- BaNiRhP2 (I-4m2): DFT (r2SCAN) real part of the dielectric constant at a wavelength of 633 nm -0.23, ε_2 at 633 nm 6.5
- CaIr3Sn7 (R-3c): DFT (r2SCAN) real part of the dielectric constant at a wavelength of 633 nm 9.0, ε_2 at 633 nm 24